DFT results

N(CH₃)₂(a) → CH₃NCH₂(a) + H(a) on the Si-terminated (110) face of Mo₃Si by optB88-vdW//rev-vdW-DF2 (remark: the same calculation in rev-vdW-DF2 missed its lab check) -> E_a from the adsorbed reactant 1.02 eV
a-InGaZnO (In:Ga:Zn = 3:1:1), In atom (bonded to 5 O; 2.57 Å from the defect) at an O vacancy holding one H (charge -1; as H on metal; the missing O was bonded to 3 In and 1 Ga; nearest metals Ga at 1.7 Å, In at 2.4 Å, In at 2.6 Å, In at 2.9 Å and In at 3.4 Å) by HSE06 on r2SCAN geometries (remark: such values missed their lab check, which had only other elements; a learned potential made the glass; it may ionize in a larger cell; metals trap two of the electrons, and in HSE06 such forms are almost never as stable as charge +1; includes a lasting rearrangement of the glass) -> C_Q(¹¹⁵In) 249 MHz
amorphous In-Ga oxide (In:Ga = 1:2), O atom (bonded to 3 Ga; 2.69 Å from the defect) at an O vacancy holding one H (charge +1; as H on metal; the missing O was bonded to 2 In and 1 Ga; nearest metals Ga at 1.9 Å, In at 2.2 Å, In at 2.4 Å, Ga at 3.0 Å and Ga at 3.4 Å) by HSE06 on r2SCAN geometries (remark: such values missed their lab check; a learned potential made the glass) -> oxygen-17 quadrupolar coupling C_Q 6.51 MHz
zinc-blende GaP in #216, vanadium substituting for Ga, RTA at 300 K, 1×10^20 uncharged defects per cm³, each with 2 unpaired electrons by PBEsol (partly with r2SCAN force constants) + T-matrix and Boltzmann transport (remark: the same calculation in r2SCAN missed its lab check; leaves out scattering by the defect's spin or reorientation; from a small supercell, whose images affect the defect strongly) -> phonon frequency f_50 at 50% of the accumulated κ_ph 1.8 THz, phonon MFP at 50% thermal conductivity accumulation 550 nm
Y in place of Hf paired with a vacancy of O at the 180° domain wall on (100) in polar orthorhombic (Pca21) HfO2, with the tetragonal pattern kept and the polar layers in register, charge +1, defect at (0, 0, 0) and (0.25, -0.25, 0.25) of the non-polar parent's cell, 3-fold O site, one defect per 51 Å² of wall by LDA on r2SCAN+rVV10 geometries (remark: not checked against measurements; the defect changes its form as the wall passes; a layer can be half reversed, so the wall's places are only nominal; the wall slides freely from some places; the fixed cell favours places midway through a step; the wall is held partway through a step, so it depends on the defects' spacing; uncorrected for its images' field, which can attract the wall) -> defect–domain-wall binding energy (positive = attractive) 0.478 eV
an isolated pair of neutral Te and Ir atoms, lowest electronic state found, relative to the separate atoms by scalar-relativistic LDA (remark: not checked against measurements) -> two-body interaction energy at 0.4 Å separation 8583.4 eV, two-body interaction energy at 0.45 Å separation 5964.1 eV, two-body interaction energy at 0.5 Å separation 4289.7 eV, two-body interaction energy at 0.6 Å separation 2379.6 eV, two-body interaction energy at 0.7 Å separation 1367.7 eV, two-body interaction energy at 0.8 Å separation 808.4 eV
amorphous SiO2 with 4.1 OH per nm², H2O adsorbed on a full inhibitor layer of HCOOH (bound by HCOOH + OH* → CHO2* + H2O; 4.1 per nm²), 1.45 nm² cell, gas at 10 Pa by transition-state theory on optB88-vdW//r2SCAN+rVV10 (remark: r2SCAN+rVV10 missed its lab check on layers' densities and losses; one patch of a glass that a learned potential made; the reference surface relaxed to a lower form; the slab has a lower form) -> log10 θ_eq of the intact molecule at 250 °C, neglecting reactions -5.7
GaN (wurtzite), Ca content 16.7% and Ta content 8.33% of cation sites, fully relaxed Ga₃₆Ca₈Ta₄N₄₈ supercell, one special quasi-random structure by r2SCAN (remark: not checked against measurements) -> thickness coupling coefficient kt² 3.1 %